First-principles data

Q: What does Boltzmann equation in r2SCAN give for copper gallium tin selenide (Cu3Ga3SnSe8) in P-4 (temperature: 300)?
A: The mean lattice thermal conductivity at 300 K by the Boltzmann equation in r2SCAN is 5.24 W/(m K), the lattice thermal conductivity in r2SCAN at 300 K in the worst direction is 5.10 W/(m K), the ratio of the lattice thermal conductivity in r2SCAN at 300 K in the best direction to that in the worst is 1.04, the mean width of the phonons, as a share of their frequency, in r2SCAN at 300 K is 1.5 % and the share of the lattice thermal conductivity that is tunnelling between modes at 300 K by the Boltzmann equation in r2SCAN is 2.08 %.

Task: estimate the Boltzmann equation in r2SCAN result for Ag2BeSnTe4 in I-4 (temperature: 300).
Answer: mean lattice thermal conductivity at 300 K by the Boltzmann equation in r2SCAN 1.69 W/(m K), lattice thermal conductivity in its worst direction at 300 K by the Boltzmann equation in r2SCAN 1.68 W/(m K), ratio of the best direction's lattice thermal conductivity to the worst's at 300 K by the Boltzmann equation in r2SCAN 1.01, mean width of the phonons, as a share of their frequency, in r2SCAN at 300 K 2.9 % and share of the lattice thermal conductivity that is tunnelling between modes in r2SCAN at 300 K 4.33 %